DFT results

Task: estimate the PBEsol ΔSCF on r2SCAN+rVV10 geometries result for a W atom (in C4O4W; bonded to 4 C, and to 2 W of the surface) of the adsorbed product of the step W(CO)5* → W(CO)4* + CO* (earlier: W(CO)6 dissociates at its bond to CO) on pristine W(110) (adsorbed at an areal density of 0.88/nm²) (remark: its lab check passed, but had no case like this; the product may have lower forms; less sure for a transition metal in a compound).
Answer: W 4f7/2 BE (vs. E_F, one-point calibration to experiment) 31.15 eV and binding energy offset of the tungsten 4f7/2 photoemission peak from the substrate's own peak -0.24 eV